Simulation summary

r2SCAN with spin–orbit coupling + Boltzmann transport with a constant mean free path run on HfPdGa in P-62c, #190, crystal structure from r2SCAN (remark: not checked against measurements) finished: transverse ordinary magnetoresistance Δρ/ρ_0 (three-axis mean, B × mean free path = 100 T·nm) = 2.5 %, transverse ordinary magnetoresistance Δρ/ρ_0 (three-axis mean, B × mean free path = 1000 T·nm) = 63 %, longitudinal orbital MR (three-axis average, field × mean free path = 100 T nm) = 1.2 %, longitudinal orbital MR (three-axis average, field × mean free path = 1000 T nm) = 29 %
r2SCAN with spin–orbit coupling + Boltzmann transport with a constant mean free path run on YMgAg in P-62m, #189, crystal structure from r2SCAN (remark: not checked against measurements) finished: transverse ordinary magnetoresistance Δρ/ρ_0 (three-axis mean, B × mean free path = 100 T·nm) = 1.8 %, transverse ordinary magnetoresistance Δρ/ρ_0 (three-axis mean, B × mean free path = 1000 T·nm) = 43 %, longitudinal orbital MR (three-axis average, field × mean free path = 100 T nm) = 0.99 %, longitudinal orbital MR (three-axis average, field × mean free path = 1000 T nm) = 18 %
HSE06 + Boltzmann transport with a constant mean free path run on orthorhombic PtSi in Pnma, r2SCAN structure, axes b < a < c (remark: not checked against measurements; the lattice has imaginary phonons at 295 K in one or more functionals) finished: transverse ordinary magnetoresistance Δρ/ρ_0 (three-axis mean, B × mean free path = 100 T·nm) = 1.4 %, transverse ordinary magnetoresistance Δρ/ρ_0 (three-axis mean, B × mean free path = 1000 T·nm) = 33 %, longitudinal orbital MR (three-axis average, field × mean free path = 100 T nm) = 0.47 %, longitudinal orbital MR (three-axis average, field × mean free path = 1000 T nm) = 9.7 %
r2SCAN with spin–orbit coupling + Boltzmann transport with a constant mean free path run on LaPd3S4 in Pm-3n, r2SCAN structure (remark: not checked against measurements) finished: transverse ordinary magnetoresistance Δρ/ρ_0 (three-axis mean, B × mean free path = 100 T·nm) = 2.5 %, transverse ordinary magnetoresistance Δρ/ρ_0 (three-axis mean, B × mean free path = 1000 T·nm) = 69 %, longitudinal orbital MR (three-axis average, field × mean free path = 100 T nm) = 1.2 %, longitudinal orbital MR (three-axis average, field × mean free path = 1000 T nm) = 16 %
r2SCAN with spin–orbit coupling + Boltzmann transport with a constant mean free path run on La2H5 in I41/amd, r2SCAN structure (remark: not checked against measurements) finished: transverse ordinary magnetoresistance Δρ/ρ_0 (three-axis mean, B × mean free path = 100 T·nm) = 1.2 %, transverse ordinary magnetoresistance Δρ/ρ_0 (three-axis mean, B × mean free path = 1000 T·nm) = 34 %, longitudinal orbital MR (three-axis average, field × mean free path = 100 T nm) = 0.27 %, longitudinal orbital MR (three-axis average, field × mean free path = 1000 T nm) = 7.5 %
PBEsol + Boltzmann transport with a constant mean free path run on ZrB12 in Fm-3m, r2SCAN structure (remark: not checked against measurements) finished: transverse ordinary magnetoresistance Δρ/ρ_0 (three-axis mean, B × mean free path = 100 T·nm) = 0.27 %, transverse ordinary magnetoresistance Δρ/ρ_0 (three-axis mean, B × mean free path = 1000 T·nm) = 12 %, longitudinal orbital MR (three-axis average, field × mean free path = 100 T nm) = 0.13 %, longitudinal orbital MR (three-axis average, field × mean free path = 1000 T nm) = 5.2 %
r2SCAN with spin–orbit coupling + Boltzmann transport with a constant mean free path run on La2Ni2I in P-6m2, #187, crystal structure from r2SCAN (remark: not checked against measurements; without dispersion, so weakly bound layers or chains may lie too far apart) finished: transverse ordinary magnetoresistance Δρ/ρ_0 (three-axis mean, B × mean free path = 100 T·nm) = 2.0 %, transverse ordinary magnetoresistance Δρ/ρ_0 (three-axis mean, B × mean free path = 1000 T·nm) = 53 %, longitudinal orbital MR (three-axis average, field × mean free path = 100 T nm) = 0.42 %, longitudinal orbital MR (three-axis average, field × mean free path = 1000 T nm) = 11 %
LAK + Boltzmann transport with a constant mean free path run on TiPdSi in Pnma, r2SCAN structure, axes b < a < c (remark: not checked against measurements) finished: transverse ordinary magnetoresistance Δρ/ρ_0 (three-axis mean, B × mean free path = 100 T·nm) = 4.4 %, transverse ordinary magnetoresistance Δρ/ρ_0 (three-axis mean, B × mean free path = 1000 T·nm) = 170 %, longitudinal orbital MR (three-axis average, field × mean free path = 100 T nm) = 0.79 %, longitudinal orbital MR (three-axis average, field × mean free path = 1000 T nm) = 15 %
r2SCAN + Boltzmann transport with a constant mean free path run on Ni13In9 in C2/m, r2SCAN structure, axes b < c < a (remark: not checked against measurements) finished: transverse ordinary magnetoresistance Δρ/ρ_0 (three-axis mean, B × mean free path = 100 T·nm) = 4.1 %, transverse ordinary magnetoresistance Δρ/ρ_0 (three-axis mean, B × mean free path = 1000 T·nm) = 79 %, longitudinal orbital MR (three-axis average, field × mean free path = 100 T nm) = 2.2 %, longitudinal orbital MR (three-axis average, field × mean free path = 1000 T nm) = 32 %
HSE06 + Boltzmann transport with a constant mean free path run on Cu3Au-type NbIr3, crystal structure from r2SCAN (remark: not checked against measurements) finished: transverse ordinary magnetoresistance Δρ/ρ_0 (three-axis mean, B × mean free path = 100 T·nm) = 0.40 %, transverse ordinary magnetoresistance Δρ/ρ_0 (three-axis mean, B × mean free path = 1000 T·nm) = 23 %, longitudinal orbital MR (three-axis average, field × mean free path = 100 T nm) = 0.065 %, longitudinal orbital MR (three-axis average, field × mean free path = 1000 T nm) = 1.2 %
r2SCAN with spin–orbit coupling + Boltzmann transport with a constant mean free path run on Ir3Si in I4/mcm, #140, crystal structure from r2SCAN (remark: not checked against measurements) finished: transverse ordinary magnetoresistance Δρ/ρ_0 (three-axis mean, B × mean free path = 100 T·nm) = 1.8 %, transverse ordinary magnetoresistance Δρ/ρ_0 (three-axis mean, B × mean free path = 1000 T·nm) = 44 %, longitudinal orbital MR (three-axis average, field × mean free path = 100 T nm) = 0.66 %, longitudinal orbital MR (three-axis average, field × mean free path = 1000 T nm) = 16 %
PBEsol + Boltzmann transport with a constant mean free path run on monoclinic Ni4B3, relaxed using the r2SCAN functional, b the shortest axis and c the longest (remark: not checked against measurements) finished: transverse ordinary magnetoresistance Δρ/ρ_0 (three-axis mean, B × mean free path = 100 T·nm) = 1.9 %, transverse ordinary magnetoresistance Δρ/ρ_0 (three-axis mean, B × mean free path = 1000 T·nm) = 46 %, longitudinal orbital MR (three-axis average, field × mean free path = 100 T nm) = 1.2 %, longitudinal orbital MR (three-axis average, field × mean free path = 1000 T nm) = 24 %
LAK + Boltzmann transport with a constant mean free path run on Nb2C in P-3m1, r2SCAN structure (remark: not checked against measurements; the lattice has imaginary phonons at 295 K in one or more functionals) finished: transverse ordinary magnetoresistance Δρ/ρ_0 (three-axis mean, B × mean free path = 100 T·nm) = 2.2 %, transverse ordinary magnetoresistance Δρ/ρ_0 (three-axis mean, B × mean free path = 1000 T·nm) = 82 %, longitudinal orbital MR (three-axis average, field × mean free path = 100 T nm) = 1.6 %, longitudinal orbital MR (three-axis average, field × mean free path = 1000 T nm) = 44 %
r2SCAN + Boltzmann transport with a constant mean free path run on TaPt3 in P21/m, r2SCAN structure, axes a < b < c (remark: not checked against measurements) finished: transverse ordinary magnetoresistance Δρ/ρ_0 (three-axis mean, B × mean free path = 100 T·nm) = 1.7 %, transverse ordinary magnetoresistance Δρ/ρ_0 (three-axis mean, B × mean free path = 1000 T·nm) = 47 %, longitudinal orbital MR (three-axis average, field × mean free path = 100 T nm) = 0.78 %, longitudinal orbital MR (three-axis average, field × mean free path = 1000 T nm) = 19 %
PBEsol + Boltzmann transport with a constant mean free path run on B2 RhZn, crystal structure from r2SCAN (remark: not checked against measurements) finished: transverse ordinary magnetoresistance Δρ/ρ_0 (three-axis mean, B × mean free path = 100 T·nm) = 0.22 %, transverse ordinary magnetoresistance Δρ/ρ_0 (three-axis mean, B × mean free path = 1000 T·nm) = 9.2 %, longitudinal orbital MR (three-axis average, field × mean free path = 100 T nm) = 0.076 %, longitudinal orbital MR (three-axis average, field × mean free path = 1000 T nm) = 1.9 %
HSE06 + Boltzmann transport with a constant mean free path run on L12 VIr3, crystal structure from r2SCAN (remark: not checked against measurements) finished: transverse ordinary magnetoresistance Δρ/ρ_0 (three-axis mean, B × mean free path = 100 T·nm) = 0.51 %, transverse ordinary magnetoresistance Δρ/ρ_0 (three-axis mean, B × mean free path = 1000 T·nm) = 26 %, longitudinal orbital MR (three-axis average, field × mean free path = 100 T nm) = 0.079 %, longitudinal orbital MR (three-axis average, field × mean free path = 1000 T nm) = 2.1 %
PBEsol + Boltzmann transport with a constant mean free path run on lutetium nickel borocarbide in I4/mmm, #139, crystal structure from r2SCAN (remark: not checked against measurements) finished: transverse ordinary magnetoresistance Δρ/ρ_0 (three-axis mean, B × mean free path = 100 T·nm) = 1.2 %, transverse ordinary magnetoresistance Δρ/ρ_0 (three-axis mean, B × mean free path = 1000 T·nm) = 28 %, longitudinal orbital MR (three-axis average, field × mean free path = 100 T nm) = 0.51 %, longitudinal orbital MR (three-axis average, field × mean free path = 1000 T nm) = 14 %
r2SCAN + Boltzmann transport with a constant mean free path run on LiPdIn2 in Fm-3m, #225, crystal structure from r2SCAN (remark: not checked against measurements) finished: transverse ordinary magnetoresistance Δρ/ρ_0 (three-axis mean, B × mean free path = 100 T·nm) = 0.91 %, transverse ordinary magnetoresistance Δρ/ρ_0 (three-axis mean, B × mean free path = 1000 T·nm) = 24 %, longitudinal orbital MR (three-axis average, field × mean free path = 100 T nm) = 0.51 %, longitudinal orbital MR (three-axis average, field × mean free path = 1000 T nm) = 17 %
r2SCAN with spin–orbit coupling + Boltzmann transport with a constant mean free path run on IrCuB in Fdd2, #43, r2SCAN-optimized geometry with lattice parameters c < a < b (remark: not checked against measurements) finished: transverse ordinary magnetoresistance Δρ/ρ_0 (three-axis mean, B × mean free path = 100 T·nm) = 2.6 %, transverse ordinary magnetoresistance Δρ/ρ_0 (three-axis mean, B × mean free path = 1000 T·nm) = 69 %, longitudinal orbital MR (three-axis average, field × mean free path = 100 T nm) = 1.3 %, longitudinal orbital MR (three-axis average, field × mean free path = 1000 T nm) = 22 %
r2SCAN with spin–orbit coupling + Boltzmann transport with a constant mean free path run on La3Ta2N6 in I4/mmm, #139, crystal structure from r2SCAN (remark: not checked against measurements) finished: transverse ordinary magnetoresistance Δρ/ρ_0 (three-axis mean, B × mean free path = 100 T·nm) = 1.1 %, transverse ordinary magnetoresistance Δρ/ρ_0 (three-axis mean, B × mean free path = 1000 T·nm) = 47 %, longitudinal orbital MR (three-axis average, field × mean free path = 100 T nm) = 0.35 %, longitudinal orbital MR (three-axis average, field × mean free path = 1000 T nm) = 7.0 %
r2SCAN with spin–orbit coupling + Boltzmann transport with a constant mean free path run on C16 Zr2Ni in I4/mcm, r2SCAN structure (remark: not checked against measurements) finished: transverse ordinary magnetoresistance Δρ/ρ_0 (three-axis mean, B × mean free path = 100 T·nm) = 3.0 %, transverse ordinary magnetoresistance Δρ/ρ_0 (three-axis mean, B × mean free path = 1000 T·nm) = 76 %, longitudinal orbital MR (three-axis average, field × mean free path = 100 T nm) = 1.5 %, longitudinal orbital MR (three-axis average, field × mean free path = 1000 T nm) = 31 %
HSE06 + Boltzmann transport with a constant mean free path run on Ti6Si2B in P-62m, #189, crystal structure from r2SCAN (remark: not checked against measurements) finished: transverse ordinary magnetoresistance Δρ/ρ_0 (three-axis mean, B × mean free path = 100 T·nm) = 0.38 %, transverse ordinary magnetoresistance Δρ/ρ_0 (three-axis mean, B × mean free path = 1000 T·nm) = 21 %, longitudinal orbital MR (three-axis average, field × mean free path = 100 T nm) = 0.20 %, longitudinal orbital MR (three-axis average, field × mean free path = 1000 T nm) = 10 %
r2SCAN + Boltzmann transport with a constant mean free path run on La3Pt3Bi4 in I-43d, #220, crystal structure from r2SCAN (remark: not checked against measurements; without dispersion, so weakly bound layers or chains may lie too far apart) finished: transverse ordinary magnetoresistance Δρ/ρ_0 (three-axis mean, B × mean free path = 100 T·nm) = 4.4 %, transverse ordinary magnetoresistance Δρ/ρ_0 (three-axis mean, B × mean free path = 1000 T·nm) = 91 %, longitudinal orbital MR (three-axis average, field × mean free path = 100 T nm) = 2.5 %, longitudinal orbital MR (three-axis average, field × mean free path = 1000 T nm) = 25 %
HSE06 + Boltzmann transport with a constant mean free path run on LiSr2Ge3 in Pnnm, #58, r2SCAN-optimized geometry with lattice parameters c < a < b (remark: not checked against measurements) finished: transverse ordinary magnetoresistance Δρ/ρ_0 (three-axis mean, B × mean free path = 100 T·nm) = 1.5 %, transverse ordinary magnetoresistance Δρ/ρ_0 (three-axis mean, B × mean free path = 1000 T·nm) = 77 %, longitudinal orbital MR (three-axis average, field × mean free path = 100 T nm) = 0.87 %, longitudinal orbital MR (three-axis average, field × mean free path = 1000 T nm) = 20 %